{"compound": "Ca-Zn compound CaZn", "space_group": "No. 221", "system": "(110) slab, 10.2 Å thick film", "method": "r2SCAN meta-GGA", "electron work function [eV]": 3.10}
{"compound": "La2AuAl6Ge4 (lanthanum gold aluminum germanide)", "space_group": "No. 166", "system": "(10-11) slab, 11.0 Å thick film", "method": "GAM", "electron work function [eV]": 3.32}
{"compound": "CoNiGe", "system": "(10-10) film, about 11 Å thick (on the ordered crystal's own axes)", "method": "HSE06 hybrid DFT", "remark": "doubtful", "electron work function [eV]": 4.47}
{"compound": "PtPd5", "space_group": "P-6m2", "system": "(11-20) surface, 8.2 Å film", "method": "r2SCAN meta-GGA", "electron work function [eV]": 4.84}
{"compound": "Ti-V-Cr compound TiV2Cr", "space_group": "No. 123", "system": "(110) slab, 8.3 Å thick film", "method": "HSE06 hybrid DFT", "electron work function [eV]": 4.65}
{"compound": "Hf-Rh-Pd-Al compound Hf3RhPd2Al3", "space_group": "No. 189", "system": "(10-10) slab, 18.6 Å thick film", "method": "HSEsol", "electron work function [eV]": 4.01}
{"compound": "TaRu6Ga5", "space_group": "Cmmm", "system": "(010) surface, 12.8 Å film", "method": "GGA-PBEsol", "electron work function [eV]": 4.77}
{"compound": "Hf-Rh-Al compound HfRh6Al5", "space_group": "No. 65", "system": "(010) slab, 6.3 Å thick film", "method": "HSE06 hybrid DFT", "electron work function [eV]": 4.76}
{"compound": "HfIn2", "system": "(001) film, about 13 Å thick, with Zn for the outermost In", "method": "HSE06 hybrid DFT", "electron work function [eV]": 3.95}
{"compound": "CdSb2 (cadmium antimonide)", "space_group": "No. 164", "system": "(0001) slab, 11.0 Å thick film", "method": "r2SCAN meta-GGA", "electron work function [eV]": 5.36}
{"compound": "TiIrCuAl", "space_group": "F-43m", "system": "(110) surface, 4.3 Å film", "method": "HSE06 hybrid DFT", "electron work function [eV]": 4.30}
{"compound": "Ru2AlP (ruthenium aluminum phosphide)", "space_group": "No. 63", "system": "(100) slab, 7.7 Å thick film", "method": "HSE06 hybrid DFT", "electron work function [eV]": 4.30}
{"compound": "Ta-Nb-W compound Ta5NbW6", "space_group": "No. 71", "system": "(001) slab, 13.6 Å thick film", "method": "r2SCAN meta-GGA", "electron work function [eV]": 4.83}
{"compound": "MoS3SeV", "system": "sheet", "method": "HSE06 hybrid DFT", "remark": "doubtful", "electron work function [eV]": 6.05}
{"compound": "HfPtPd2", "system": "(100) film, about 10 Å thick ({110} on the underlying tetragonal axes)", "method": "DFT-LDA", "electron work function [eV]": 4.40}
{"compound": "Cr-Ru-Ir-Ga compound CrRuIrGa", "space_group": "No. 216", "system": "(110) slab, 6.3 Å thick film", "method": "r2SCAN meta-GGA", "remark": "not the ground state; doubtful", "electron work function [eV]": 4.64}